Computed values

HSE06 hybrid DFT gives Tm2CdGe2 (space group P4/mbm) an undoped Seebeck coefficient at 300 K in the density-of-states scattering model of -3 uV/K, an undoped Seebeck coefficient at 600 K in the density-of-states scattering model of -2 uV/K and an undoped Seebeck coefficient at 900 K in the density-of-states scattering model of 1 uV/K.
HSE06 + spin-orbit coupling gives Ba2HfSe2S2 (space group I4/mmm) an undoped Seebeck coefficient at 600 K in the density-of-states scattering model of -903 uV/K and an undoped Seebeck coefficient at 900 K in the density-of-states scattering model of -728 uV/K.
HSE06 + spin-orbit coupling gives half-Heusler LuNiBi an undoped Seebeck coefficient at 300 K in the density-of-states scattering model of 173 uV/K, an undoped Seebeck coefficient at 600 K in the density-of-states scattering model of 118 uV/K and an undoped Seebeck coefficient at 900 K in the density-of-states scattering model of 94 uV/K.
HSE06 + spin-orbit coupling predicts that Ca2Sb (space group I4/mmm) has an undoped Seebeck coefficient at 300 K in the density-of-states scattering model of -562 uV/K, an undoped Seebeck coefficient at 600 K in the density-of-states scattering model of -388 uV/K and an undoped Seebeck coefficient at 900 K in the density-of-states scattering model of -295 uV/K.
r2SCAN + spin-orbit coupling predicts that CaAg4F6 (space group P1) (remark: The undoped crystal's own electrons and holes change the coefficient by 10 μV/K or more up to 10¹⁸ per cm³ at 600 K and up to 10¹⁹ at 900 K, and the second set's often at heavier doping and lower temperature too. Those values, of which some even have their sign reversed, hang on the gap, and on giving electrons and holes the same relaxation time. r2SCAN usually makes a gap too narrow. HSE06 gives these bands a gap of 2.35 eV; The holes are so heavy that they may hop rather than move in bands, which the calculation assumes) has an undoped Seebeck coefficient at 600 K in the density-of-states scattering model of -828 uV/K and an undoped Seebeck coefficient at 900 K in the density-of-states scattering model of -543 uV/K.
HSE06 + spin-orbit coupling predicts that Cu2InBSe4 (space group I-4) has an undoped Seebeck coefficient at 900 K in the density-of-states scattering model of -898 uV/K.
r2SCAN + spin-orbit coupling predicts that ordered Hg0.4Cd0.4Zn0.2Te (space group I-4m2) (remark: The undoped crystal's own electrons and holes change the coefficient by 10 μV/K or more up to 10¹⁹ per cm³ at 600 K and up to 10¹⁹ at 900 K, and the second set's often at heavier doping and lower temperature too. Those values, of which some even have their sign reversed, hang on the gap, and on giving electrons and holes the same relaxation time. r2SCAN usually makes a gap too narrow. HSE06 gives these bands a gap of 0.60 eV) has an undoped Seebeck coefficient at 300 K in the density-of-states scattering model of -409 uV/K, an undoped Seebeck coefficient at 600 K in the density-of-states scattering model of -194 uV/K and an undoped Seebeck coefficient at 900 K in the density-of-states scattering model of -131 uV/K.
r2SCAN + spin-orbit coupling predicts that Sr6Si2NF (space group Fm-3m) (remark: The undoped crystal's own electrons and holes change the coefficient by 10 μV/K or more up to 10¹⁹ per cm³ at 600 K and up to 10¹⁹ at 900 K, and the second set's often at heavier doping and lower temperature too. Those values hang on the gap, and on giving electrons and holes the same relaxation time. r2SCAN usually makes a gap too narrow. HSE06 gives these bands a gap of 0.38 eV) has an undoped Seebeck coefficient at 300 K in the density-of-states scattering model of -89 uV/K, an undoped Seebeck coefficient at 600 K in the density-of-states scattering model of -6 uV/K and an undoped Seebeck coefficient at 900 K in the density-of-states scattering model of 13 uV/K.
r2SCAN + spin-orbit coupling predicts that ZrGeSe3S (space group Cmc21) (remark: The undoped crystal's own electrons and holes change the coefficient by 10 μV/K or more up to 10¹⁸ per cm³ at 900 K, and the second set's often at heavier doping and lower temperature too. Those values hang on the gap, and on giving electrons and holes the same relaxation time. r2SCAN usually makes a gap too narrow. HSE06 gives these bands a gap of 1.24 eV) has an undoped Seebeck coefficient at 600 K in the density-of-states scattering model of 503 uV/K and an undoped Seebeck coefficient at 900 K in the density-of-states scattering model of 343 uV/K.
r2SCAN + spin-orbit coupling predicts that Ga2AlSb3 (space group I-4m2) (remark: The undoped crystal's own electrons and holes change the coefficient by 10 μV/K or more up to 10¹⁹ per cm³ at 900 K, and the second set's often at heavier doping and lower temperature too. Those values hang on the gap, and on giving electrons and holes the same relaxation time. r2SCAN usually makes a gap too narrow. HSE06 gives these bands a gap of 0.96 eV) has an undoped Seebeck coefficient at 600 K in the density-of-states scattering model of -431 uV/K and an undoped Seebeck coefficient at 900 K in the density-of-states scattering model of -226 uV/K.
r2SCAN + spin-orbit coupling gives silver metaborate (AgBO2) (space group Cc) an undoped Seebeck coefficient at 900 K in the density-of-states scattering model of -654 uV/K.
r2SCAN + spin-orbit coupling gives Sr2AgCuSe2F2 (space group P-4m2) an undoped Seebeck coefficient at 900 K in the density-of-states scattering model of -818 uV/K.
HSE06 + spin-orbit coupling predicts that SrSi7P10 (space group P1) has an undoped Seebeck coefficient at 900 K in the density-of-states scattering model of -737 uV/K.
r2SCAN + spin-orbit coupling predicts that PdB2O4 (space group I-42d) (remark: The undoped crystal's own electrons and holes change the coefficient by 10 μV/K or more up to 10¹⁹ per cm³ at 900 K, and the second set's often at heavier doping and lower temperature too. Those values hang on the gap, and on giving electrons and holes the same relaxation time. r2SCAN usually makes a gap too narrow. HSE06 gives these bands a gap of 2.92 eV) has an undoped Seebeck coefficient at 600 K in the density-of-states scattering model of -982 uV/K and an undoped Seebeck coefficient at 900 K in the density-of-states scattering model of -665 uV/K.
HSE06 + spin-orbit coupling gives Sr2ZnSbP (space group Cmc21) an undoped Seebeck coefficient at 300 K in the density-of-states scattering model of 960 uV/K, an undoped Seebeck coefficient at 600 K in the density-of-states scattering model of 482 uV/K and an undoped Seebeck coefficient at 900 K in the density-of-states scattering model of 313 uV/K.
r2SCAN + spin-orbit coupling gives RhSnS (space group P21/c) (remark: The undoped crystal's own electrons and holes change the coefficient by 10 μV/K or more up to 10¹⁸ per cm³ at 300 K, up to 10¹⁹ at 600 K and up to 10²⁰ at 900 K, and the second set's often at heavier doping and lower temperature too. Those values hang on the gap, and on giving electrons and holes the same relaxation time. r2SCAN usually makes a gap too narrow. HSE06 gives these bands a gap of 0.53 eV) an undoped Seebeck coefficient at 300 K in the density-of-states scattering model of 456 uV/K, an undoped Seebeck coefficient at 600 K in the density-of-states scattering model of 266 uV/K and an undoped Seebeck coefficient at 900 K in the density-of-states scattering model of 190 uV/K.